crystal, space group, method, result
ErDyLi2S4, P2/m, r2SCAN meta-GGA, atomic volume 20.1 Å^3/atom
Pu3CaRb4O8, R-3m, r2SCAN+U, NN Pu–O separation 2.34 Å; NN Ca–O separation 2.44 Å; NN Rb–O separation 2.89 Å
Zn13Ba, Fm-3c, r2SCAN meta-GGA, formation enthalpy -0.22 eV atom⁻¹
PtAgZn4, C2/m, r2SCAN meta-GGA, nearest-neighbour spacing d(Zn–Zn) 2.63 Å; NN Pt–Zn separation 2.65 Å; NN Ag–Zn separation 2.74 Å
V6Li2O13, C2/m, r2SCAN+U, "ε″ (interband, 0.5 eV) 1.7; ε″ (interband, 0.75 eV) 2.7; ε″ (interband, 1 eV) 4.4; ε″ (interband, 1.25 eV) 4.3; ε″ (interband, 1.5 eV) 2.5; ε″ (interband, 2 eV) 2.2"
Y4Pt3Si, Pmm2, r2SCAN meta-GGA, atomic volume 22.3 Å^3/atom
CeNF, P4/nmm, r2SCAN with spin–orbit coupling, valence-band spin-splitting energy 0.00 meV; α (VB spin splitting) 0.00 eV Å; CB spin splitting 0.00 meV; conduction band spin splitting parameter αc 0.00 eV Å
Ga3RuGd, Pm-3m, r2SCAN meta-GGA, d ln M/d ln V 0.07; bulk modulus under hydrostatic loading 118 GPa
Al2Rh4MnMg, P4/mmm, r2SCAN meta-GGA, mean Mg Bader volume 4.7 Å³; mean Mn Bader volume 9.9 Å³; mean Rh Bader volume 20.7 Å³; mean Al Bader volume 5.9 Å³
RuSr2H6, Fm-3m, HSE06 hybrid DFT, theoretical VBM–CBM gap 3.64 eV
SnHfMg2O6, R3, HSE06 hybrid DFT, theoretical VBM–CBM gap 5.69 eV
Bi3Ga2In4, P-1, r2SCAN+rVV10, average Bader charge of In 0.16 e; average Bader charge of Ga -0.04 e; average Bader charge of Bi -0.19 e